| Formula | Symmetry | Case | Theory | Result |
|---|---|---|---|---|
| Ir1 Ni4 Sc5 | P4/mmm | (110) facet, thickness t = 8.8 Å | r2SCAN | average DOS within approximately ±0.2 eV of the Fermi level 0.530 states/eV per atom |
| Cu2 In2 S4 Se1 Zn1 | Cm | - | PBEsol | ΔE_f -0.54 eV/atom |